With PET-OMat-S (machine-learned potential), we obtain for RhPtCu4 (space group P4/mmm) a lowest zone-centre optic mode frequency (negative when imaginary) of 74.68 1/cm.
With MACE-MPA-0 (machine-learned potential), we obtain for lanthanum gold germanide (La2AuGe) (space group P4/mmm) a lowest zone-centre optic mode frequency (negative when imaginary) of 49.20 1/cm.
With GGA-PBEsol, we obtain for lead iron bismuth oxide (Pb2FeBiO6) (space group C2/m) (remark: not the ground state) a lowest zone-centre optic mode frequency (negative when imaginary) of 14.30 1/cm.
Calculations on Ag3Zn2F8 (space group C2/m) with GGA-PBEsol yield a lowest zone-centre optic mode frequency (negative when imaginary) of 29.65 1/cm.
With PET-OMat-S (machine-learned potential), we obtain for intermetallic Ti6TaCo5 (space group Immm) a lowest zone-centre optic mode frequency (negative when imaginary) of 110.9 1/cm.
Calculations on W2MoCrN4 (space group P-6m2) with SevenNet-0 (machine-learned potential) yield a lowest zone-centre optic mode frequency (negative when imaginary) of -44.06 1/cm.
Calculations on ordered In0.5Al0.5Te (space group R3m) with GGA-PBEsol yield a lowest zone-centre optic mode frequency (negative when imaginary) of 62.85 1/cm.
With GGA-PBEsol, we obtain for scandium palladium silicide (ScPdSi) (space group P-6m2) a lowest zone-centre optic mode frequency (negative when imaginary) of 108.8 1/cm.
Calculations on Ba2MgSeO6 (space group Fm-3m) with SevenNet-l3i5 (machine-learned potential) yield a lowest zone-centre optic mode frequency (negative when imaginary) of 129.7 1/cm.
Calculations on V4C2PS (space group P-6m2) with GGA-PBEsol yield a lowest zone-centre optic mode frequency (negative when imaginary) of 144.9 1/cm.
With PET-MAD-S 1.6 (machine-learned potential), we obtain for hafnium tantalum germanide (HfTaGe) (space group P4/nmm) a lowest zone-centre optic mode frequency (negative when imaginary) of 81.66 1/cm.
With MACE-MPA-0 (machine-learned potential), we obtain for La2ZnSi (space group P21/m) a lowest zone-centre optic mode frequency (negative when imaginary) of 57.14 1/cm.
Calculations on intermetallic PdAuIn4 (space group P4/mmm) with PET-OMat-S (machine-learned potential) yield a lowest zone-centre optic mode frequency (negative when imaginary) of 69.98 1/cm.
Calculations on ordered Cs0.5Li0.5CuBr2 (space group I222) with GGA-PBEsol yield a lowest zone-centre optic mode frequency (negative when imaginary) of 14.77 1/cm.
Calculations on Sc3Cu3SiGe2 (space group P-62m) with PET-OMAD-S (machine-learned potential) yield a lowest zone-centre optic mode frequency (negative when imaginary) of 112.0 1/cm.
Calculations on TiPt2Al (space group P4/mmm) with PET-OMat-S (machine-learned potential) yield a lowest zone-centre optic mode frequency (negative when imaginary) of 75.03 1/cm.
With GGA-PBEsol, we obtain for intermetallic La3In2Ga2 (space group C2/m) a lowest zone-centre optic mode frequency (negative when imaginary) of 56.90 1/cm.
With GGA-PBEsol, we obtain for magnesium mercury selenide (MgHg2Se3) (space group Imm2) a lowest zone-centre optic mode frequency (negative when imaginary) of 24.23 1/cm.
Calculations on intermetallic Ag7Al3 (space group P-1) with EAM (force field) yield a lowest zone-centre optic mode frequency (negative when imaginary) of 56.22 1/cm.
Calculations on Zr2RuPd (space group P4/mmm) with GGA-PBEsol yield a lowest zone-centre optic mode frequency (negative when imaginary) of 105.8 1/cm.
With MEAM (force field), we obtain for intermetallic Pt7Cu5 (space group C2/m) a lowest zone-centre optic mode frequency (negative when imaginary) of 52.33 1/cm.
Calculations on LiBa2AgP2 (space group P-6m2) with SevenNet-0+D3(BJ) (machine-learned potential) yield a lowest zone-centre optic mode frequency (negative when imaginary) of 58.20 1/cm.
With EAM (force field), we obtain for intermetallic Fe3Co2Pt4 (space group C2/m) a lowest zone-centre optic mode frequency (negative when imaginary) of 61.37 1/cm.
Calculations on intermetallic MgTaRh2 (space group I4/mmm) with PET-OMAD-S (machine-learned potential) yield a lowest zone-centre optic mode frequency (negative when imaginary) of 137.9 1/cm.
Calculations on Na3Ba3As2Bi (space group P-62m) with PET-OMat-S (machine-learned potential) yield a lowest zone-centre optic mode frequency (negative when imaginary) of 53.20 1/cm.
Calculations on intermetallic AgZnGa (space group P3m1) with PET-OMat-S (machine-learned potential) yield a lowest zone-centre optic mode frequency (negative when imaginary) of 43.41 1/cm.
With GGA-PBEsol, we obtain for intermetallic RhCo2Al4 (space group R-3m) a lowest zone-centre optic mode frequency (negative when imaginary) of 156.5 1/cm.
With GGA-PBEsol, we obtain for intermetallic FeCo5Pd2 (space group P3m1) a lowest zone-centre optic mode frequency (negative when imaginary) of 29.75 1/cm.
With SevenNet-l3i5 (machine-learned potential), we obtain for strontium iridium nickel antimonide (SrIrNiSb2) (space group P4/nmm) a lowest zone-centre optic mode frequency (negative when imaginary) of -35.46 1/cm.
With MACE-MPA-0 (machine-learned potential), we obtain for intermetallic Ba2Sr6Ca (space group C2/m) a lowest zone-centre optic mode frequency (negative when imaginary) of 34.80 1/cm.
With r²SCAN, we obtain for intermetallic Sr3Pd2Sn3 (space group C2/m) a lowest zone-centre optic mode frequency (negative when imaginary) of -25.51 1/cm.
Calculations on LaBiO2Te (space group I4mm) with MACE-MPA-0 (machine-learned potential) yield a lowest zone-centre optic mode frequency (negative when imaginary) of 44.02 1/cm.